DFT results

Crystal; System; Method; Length of the longest Cl-Si bond within the adsorbed species [Å]
SiCl4 adsorbed on Si-terminated CoSi2(111) precovered with 1.8 PF3 per nm²; 1.12 nm² cell; rev-vdW-DF2; 2.04